Simulation summary

| crystal | symmetry | case | method | remark | result | measured |
|---|---|---|---|---|---|---|
| Li2CaOS | P63/mmc | - | r²SCAN+rVV10 | - | shear modulus 39 GPa; Young's modulus 97 GPa | - |
| hexagonal ScHfZr3C4Sb(0001) slab | #186 | - | r2SCAN | - | surface energy 1.21 J/m² | - |
| orthorhombic Mn3B4 | #71 | - | r2SCAN | - | energy of formation -0.39 eV per atom | formation enthalpy = -236.4 kJ/mol (orthorhombic, 298 K) |
| rhombohedral AlGeSe(0001) slab | #166 | against: TiO2 | r²SCAN+rVV10 | - | semilocal ionisation energy 4.56 eV; semilocal electron affinity 3.48 eV | - |
| orthorhombic WRe3ON7H4 | #26 | - | HSE06 | - | computed band gap 0.84 eV | - |
| orthorhombic Ta2O5 | #74 | - | r²SCAN+rVV10 | - | density 6.91 g/cm³; energy above competing phases 99 meV/atom; cohesive energy 7.45 eV/atom | Ta2O5 (orthorhombic): density = 8.27 g/cm³; Ta2O5 (phase not stated): cohesive energy = 7.16 eV per atom (atomization enthalpy at 298 K, from measured heats, thermochemical cycle) |
| rhombohedral Pd4In3Al | #146 | - | r2SCAN | - | density 9.70 g/cm³; energy above competing phases 39 meV/atom; cohesive energy 4.02 eV/atom; states at Fermi level 0.31 per eV per atom | - |
| orthorhombic Ac2Mg2O5 | #46 | - | r²SCAN+U | - | shear modulus 64 GPa; Young's modulus 164 GPa | - |
| monoclinic Hf3Tl2C2 | #12 | - | r2SCAN | - | volume 17.5 Å³ per atom | - |
| trigonal In6W2TeO18 | #150 | neutral missing O atom (v_O), oxygen chemical potential at its upper limit | r2SCAN | - | defect formation energy 3.14 eV | - |
| monoclinic AgNiO2 | #12 | - | r2SCAN | the magnetic order is undecided | net moment 0.25 μB per atom | - |
| monoclinic Pd9Zn9Si2 | #14 | - | r2SCAN | - | computed band gap 0.00 eV | - |
| triclinic Al6HfTcSi16O42(O2)3 | #1 | - | r²SCAN+rVV10 | - | volume 12.2 Å³ per atom | - |
| monoclinic Li2In2GeSe6 | #9 | - | r²SCAN+rVV10 | - | computed band gap 1.60 eV | band gap = 2.3 eV |
| NbW2S5Cl | R3m | - | HSE06+D3 | - | computed band gap 0.94 eV | - |
| GaCr3O6 | Pna21 | - | HSE06 | - | energy of formation -2.22 eV per atom | - |